Computed values

r2SCAN+rVV10 run on polar orthorhombic Hf₀.₅Zr₀.₅O₂ (space group Pca2_1) with 3.12% of the cations replaced by Sr and 6.25% by Ta, fully relaxed, one Zr₁₅Hf₁₄Ta₂SrO₆₄ SQS, uniform switching through the tetragonal P4_2/nmc structure (remark: not checked against measurements) finished: energy barrier to polarisation reversal, ΔEb = 52.6 meV per formula unit, energy of the switched state relative to the initial state, with the dopant sites unchanged = -6.3 meV per formula unit, Ps along c (ΔP/2) = 53.8 μC/cm²
r²SCAN run on ZrO₂ (Pca2₁) doped with Ce at 6.25% of the cation sublattice, (001) film with εxx = εyy = +3% in the film plane, one Zr₃₀Ce₂O₆₄ SQS supercell, homogeneous reversal, former spacer layers carrying the polarization afterwards and former polar layers acting as spacers (remark: not checked against measurements) finished: energy barrier to polarisation reversal, ΔEb = 2.3 meV per formula unit, energy of the switched state relative to the initial state, with the dopant sites unchanged = 0.0 meV per formula unit, Ps along c (ΔP/2) = 33.8 μC/cm²
r²SCAN run on polar orthorhombic Hf₀.₅Zr₀.₅O₂ (space group Pca2_1) with 6.25% of the cations replaced by Ba and 12.5% by Ta, fully relaxed, one Hf₁₃Zr₁₃Ta₄Ba₂O₆₄ SQS, uniform switching through the tetragonal P4_2/nmc structure (remark: not checked against measurements) finished: energy barrier to polarisation reversal, ΔEb = 36.7 meV per formula unit, energy of the switched state relative to the initial state, with the dopant sites unchanged = -19.0 meV per formula unit, Ps along c (ΔP/2) = 48.0 μC/cm²
r²SCAN run on Pca2₁ Hf₀.₇₅Zr₀.₂₅O₂ with 12.5% Sc on cation sites, compensated by vacancies on 3.12% of O sites, fully relaxed, one Hf₂₁Zr₇Sc₄O₆₂ SQS, uniform switching through the tetragonal P4_2/nmc structure (remark: not checked against measurements) finished: energy barrier to polarisation reversal, ΔEb = 29.7 meV per formula unit, energy of the switched state relative to the initial state, with the dopant sites unchanged = 6.1 meV per formula unit, Ps along c (ΔP/2) = 41.2 μC/cm²
PBEsol run on HfO₂ (Pca2₁) doped with Ce at 12.5% of the cation sublattice, (111) film with εxx = εyy = 0% in the film plane, one Hf₂₈Ce₄O₆₄ SQS supercell, homogeneous reversal, former spacer layers carrying the polarization afterwards and former polar layers acting as spacers (remark: not checked against measurements; another path to the same state is lower) finished: energy barrier to polarisation reversal, ΔEb = 69.9 meV per formula unit
LDA run on Pca2₁ HfO₂ with 6.25% Gd on cation sites, compensated by vacancies on 1.56% of O sites, ε = -3% (biaxial), (111) film, Hf₃₀Gd₂O₆₃ SQS supercell, uniform P reversal, oxygen moving across the cation planes via a Pbcm structure (remark: not checked against measurements) finished: energy barrier to polarisation reversal, ΔEb = 134.0 meV per formula unit, energy of the switched state relative to the initial state, with the dopant sites unchanged = 11.4 meV per formula unit, Ps along c (ΔP/2) = 65.6 μC/cm²
LDA run on polar orthorhombic ZrO₂ (space group Pca2_1) with 6.25% of the cations replaced by Sc and 6.25% by V, zero stress, single Zr₂₈Sc₂V₂O₆₄ SQS, homogeneous polarization switching via Pbcm, O ions crossing the cation planes (remark: not checked against measurements) finished: energy barrier to polarisation reversal, ΔEb = 97.6 meV per formula unit, energy of the switched state relative to the initial state, with the dopant sites unchanged = 3.8 meV per formula unit, Ps along c (ΔP/2) = 76.5 μC/cm²
LDA run on polar orthorhombic HfO₂ (space group Pca2_1) with 3.12% of the cations replaced by La and 3.12% by V, stress-free, one SQS (Hf₃₀LaVO₆₄), homogeneous switching, polar layers become spacers and spacers become polar (remark: not checked against measurements; another path to the same state is lower) finished: energy barrier to polarisation reversal, ΔEb = 104.7 meV per formula unit
r2SCAN+rVV10 run on calcium-doped wurtzite ZnO (8.33% of cation sites), (0001) thin film, in-plane biaxial strain -2%, one Zn₄₄Ca₄O₄₈ quasirandom supercell, homogeneous ferroelectric switching along the path through the planar h-BN-like configuration (remark: not checked against measurements) finished: energy barrier to polarisation reversal, ΔEb = 318.6 meV per formula unit, energy of the switched state relative to the initial state, with the dopant sites unchanged = 0.2 meV per formula unit, Ps along c (ΔP/2) = 90.2 μC/cm²
LDA run on Pca2₁ Hf₀.₅Zr₀.₅O₂ with 12.5% Gd on cation sites, compensated by vacancies on 3.12% of O sites, ε = +2% (biaxial), (001) film, Hf₁₄Zr₁₄Gd₄O₆₂ SQS supercell, uniform P reversal, oxygen moving across the cation planes via a Pbcm structure (remark: not checked against measurements) finished: energy barrier to polarisation reversal, ΔEb = 161.4 meV per formula unit, energy of the switched state relative to the initial state, with the dopant sites unchanged = 24.0 meV per formula unit, Ps along c (ΔP/2) = 69.1 μC/cm²
HSE06 on r2SCAN+rVV10 geometries run on cadmium-doped wurtzite ZnO (8.33% of cation sites), (0001) thin film, in-plane biaxial strain +1%, one Zn₄₄Cd₄O₄₈ quasirandom supercell, homogeneous ferroelectric switching along the path through the planar h-BN-like configuration (remark: not checked against measurements) finished: energy barrier to polarisation reversal, ΔEb = 229.9 meV per formula unit
HSE06 on r2SCAN+rVV10 geometries run on polar orthorhombic ZrO₂ (space group Pca2_1) with 6.25% of the cations replaced by Y and 6.25% by V, stress-free, one SQS (Zr₂₈Y₂V₂O₆₄), homogeneous switching, polar layers become spacers and spacers become polar (remark: not checked against measurements; the path passes a structure below both polar states) finished: energy barrier to polarisation reversal, ΔEb = 10.9 meV per formula unit
PBEsol run on polar orthorhombic Hf₀.₅Zr₀.₅O₂ (space group Pca2_1) with 3.12% of the cations replaced by Ge and 3.12% by Ti, fully relaxed, one Hf₁₅Zr₁₅GeTiO₆₄ SQS, uniform switching through the tetragonal P4_2/nmc structure (remark: not checked against measurements) finished: energy barrier to polarisation reversal, ΔEb = 39.4 meV per formula unit, energy of the switched state relative to the initial state, with the dopant sites unchanged = 2.7 meV per formula unit, Ps along c (ΔP/2) = 50.2 μC/cm²
r²SCAN run on Pca2₁ Hf₀.₅Zr₀.₅O₂ with 3.12% Sr on cation sites, compensated by vacancies on 1.56% of O sites, (001) epitaxial film, biaxial strain of -1%, alloy modelled by one Zr₁₆Hf₁₅SrO₆₃ SQS, spatially uniform switching via a tetragonal structure (remark: not checked against measurements) finished: energy barrier to polarisation reversal, ΔEb = 63.3 meV per formula unit, energy of the switched state relative to the initial state, with the dopant sites unchanged = 31.1 meV per formula unit, Ps along c (ΔP/2) = 49.9 μC/cm²
r2SCAN+rVV10 run on Li/P co-substituted wurtzite GaN with cation-site fractions of 4.17% Li and 4.17% P, σ = 0, Ga₄₄Li₂P₂N₄₈ SQS (one configuration), homogeneous P reversal, wurtzite → h-BN-like → inverted wurtzite (remark: not checked against measurements) finished: energy barrier to polarisation reversal, ΔEb = 458.8 meV per formula unit, energy of the switched state relative to the initial state, with the dopant sites unchanged = 2.2 meV per formula unit, Ps along c (ΔP/2) = 135.5 μC/cm²
HSE06 on r2SCAN+rVV10 geometries run on beryllium-doped wurtzite Zn₀.₆₇Mg₀.₃₃O (4.17% of cation sites), σ = 0, Zn₃₀Mg₁₆Be₂O₄₈ SQS (one configuration), homogeneous P reversal, wurtzite → h-BN-like → inverted wurtzite (remark: not checked against measurements) finished: energy barrier to polarisation reversal, ΔEb = 79.6 meV per formula unit
PBEsol run on Be/Sn co-substituted wurtzite AlN with cation-site fractions of 25% Be and 25% Sn, σ = 0, Al₂₄Be₁₂Sn₁₂N₄₈ SQS (one configuration), homogeneous P reversal, wurtzite → h-BN-like → inverted wurtzite (remark: not checked against measurements) finished: energy barrier to polarisation reversal, ΔEb = 280.1 meV per formula unit, energy of the switched state relative to the initial state, with the dopant sites unchanged = 8.3 meV per formula unit, Ps along c (ΔP/2) = 131.9 μC/cm²
r2SCAN+rVV10 run on Pca2₁ Hf₀.₇₅Zr₀.₂₅O₂ with 6.25% Ga on cation sites, compensated by vacancies on 1.56% of O sites, no applied stress, one quasirandom Hf₂₃Zr₇Ga₂O₆₃ supercell, lowest-energy route found for polarity inversion of 32 f.u., path unconstrained (remark: not checked against measurements; the saddle is unconfirmed) finished: energy barrier to polarisation reversal, ΔEb = 30.5 meV per formula unit
r²SCAN run on Pca2₁ Hf₀.₅Zr₀.₅O₂ with 6.25% Ba on cation sites, compensated by vacancies on 3.12% of O sites, (111)-oriented film at -2% biaxial strain, single Hf₁₅Zr₁₅Ba₂O₆₂ special quasirandom structure, lowest unconstrained polarization-switching path found for 32 formula units (remark: not checked against measurements; the path passes a structure below both polar states) finished: energy barrier to polarisation reversal, ΔEb = 15.7 meV per formula unit
r²SCAN run on Pca2₁ Hf₀.₅Zr₀.₅O₂ with 12.5% Sc on cation sites, compensated by vacancies on 3.12% of O sites, ε = 0% (biaxial), (111) film, Hf₁₄Zr₁₄Sc₄O₆₂ SQS supercell, uniform P reversal, oxygen moving across the cation planes via a Pbcm structure (remark: not checked against measurements) finished: energy barrier to polarisation reversal, ΔEb = 184.6 meV per formula unit, energy of the switched state relative to the initial state, with the dopant sites unchanged = 14.5 meV per formula unit, Ps along c (ΔP/2) = 73.3 μC/cm²
LDA run on Mg/Hf co-substituted wurtzite GaN with cation-site fractions of 8.33% Mg and 8.33% Hf, (0001) thin film, in-plane biaxial strain 0%, one Ga₄₀Mg₄Hf₄N₄₈ quasirandom supercell, homogeneous ferroelectric switching along the path through the planar h-BN-like configuration (remark: not checked against measurements) finished: energy barrier to polarisation reversal, ΔEb = 437.2 meV per formula unit, energy of the switched state relative to the initial state, with the dopant sites unchanged = 3.3 meV per formula unit, Ps along c (ΔP/2) = 128.9 μC/cm²
r2SCAN+rVV10 run on polar orthorhombic ZrO₂ (space group Pca2_1) with 3.12% of the cations replaced by Ge and 3.12% by Ti, zero stress, single Zr₃₀GeTiO₆₄ SQS, homogeneous polarization switching via Pbcm, O ions crossing the cation planes (remark: not checked against measurements) finished: energy barrier to polarisation reversal, ΔEb = 129.6 meV per formula unit, energy of the switched state relative to the initial state, with the dopant sites unchanged = -0.2 meV per formula unit, Ps along c (ΔP/2) = 72.7 μC/cm²
r²SCAN run on polar orthorhombic (Pca21) ZrO2 with Er on 6.25% of the cation sites and compensating vacancies on 1.56% of the O sites, (111) film at -2% biaxial strain, one quasi-random Zr30Er2O63 cell, lowest unconstrained path found for polarization reversal in 32 formula units (remark: not checked against measurements) finished: energy barrier to polarisation reversal, ΔEb = 22.8 meV per formula unit
r2SCAN+rVV10 run on Sr/Hf co-substituted wurtzite GaN with cation-site fractions of 25% Sr and 25% Hf, no applied stress, one quasirandom Ga₂₄Sr₁₂Hf₁₂N₄₈ supercell, lowest-energy route found for polarity inversion of 48 f.u., path unconstrained (remark: not checked against measurements; the saddle is unconfirmed) finished: energy barrier to polarisation reversal, ΔEb = 37.4 meV per formula unit